bare CoSi2(111), ending in a Si-Co-Si trilayer, Co atom (bonded to 4 C and Co, and to Si of the surface) of intact adsorbed Co2(CO)8, coverage 0.91 per nm² by r2SCAN on r2SCAN+rVV10 geometries (remark: at best metastable, as a reacted form is lower) -> Bader charge of Co (ground state) 0.43 e, Bader charge of Co (with the core hole, counting its charge) 0.33 e, adsorbate's gain of Bader electrons with the core hole (which overstates the charge transfer) 0.89
TiSi2 [Cmcm], Co diffusing by the vacancy mechanism, on Si's site, paired with a vacancy of Si, axes a < c < b by r2SCAN -> Bader charge of Co (at the transition state) -0.10 e, magnetic moment of Co (at the transition state) 1.64 μB, relaxation volume (at the transition state) -6.5 Å³, shortest Co-Si distance (at the transition state) 2.47 Å, shortest Co-Ti distance (at the transition state) 2.55 Å
Ag [Fm-3m], Co substitutional by r2SCAN -> Bader charge of Co 0.32 e, magnetic moment of Co 2.01 μB, shortest Co-Ag distance 2.86 Å
bare monoclinic-phase HfO2 (-111) substrate, Co atom (bonded to 5 C and Co; one of 2 alike) of intact adsorbed dicobalt hexacarbonyl tert-butylacetylene, coverage 0.76 per nm² by r2SCAN on r2SCAN+rVV10 geometries (remark: at best metastable, as a reacted form is lower) -> Bader charge of Co (ground state) 0.60 e, Bader charge of Co (with the core hole, counting its charge) 0.41 e, adsorbate's gain of Bader electrons with the core hole (which overstates the charge transfer) 0.15, range of the initial-state Co 2p3/2 shifts over the like atoms (highest less lowest) 0.16 eV
adsorbate-free Co (0001) facet, surface Co atom (bonded to 9 Co, and to Si of the adsorbate; level with the adsorbate-free surface's top heavy atom) beside reacted SiI4 (split into Si (on Co) and 4 × I (on Co)), coverage 1.19 per nm² by r2SCAN on r2SCAN+rVV10 geometries (remark: other products may be lower) -> Bader charge of Co (ground state) -0.17 e, Bader charge of Co (with the core hole, counting its charge) -0.22 e, local spin moment of Co (ground state) 1.59 μB, local spin moment of Co (with the core hole) 0.32 μB
cobalt interstitial in amorphous ZrO2, charge +1, mean over cells by r2SCAN (remark: a learned potential made the glass) -> Bader charge of Co (at the transition state of migration) 0.84 e, net spin moment (at the transition state of migration) 2 μB, distance from Co to its nearest atom (at the transition state of migration) 1.90 Å, strain energy of the glass (at the transition state of migration) 1.57 eV
cobalt interstitial in amorphous Ta2O5, charge +2, mean over cells' lowest sites by r2SCAN (remark: a learned potential made the glass) -> Bader charge of Co 1.41 e, net spin moment 3 μB